When NaHg2In2 (I4/mmm) is calculated with Meep, on r²SCAN, the WGP ER (λ = 365 nm) is 24.0 dB and the pass-axis transmittance of the wire grid at 365 nm is 70 %.
We ran G0W0@r²SCAN on Mo3Cr (Fm-3m) and found that its τ_e at 2 eV (G₀W₀) is 9.1 fs, its inelastic mean free path (IMFP) of 2 eV electrons from G₀W₀ is 3.18 nm, its inelastic mean free path (IMFP) of 5 eV electrons from G₀W₀ is 1.4 nm, its hot-hole lifetime at 2 eV (G0W0) is 11.3 fs and its G0W0 hole inelastic mean free path at 2 eV is 4.6 nm.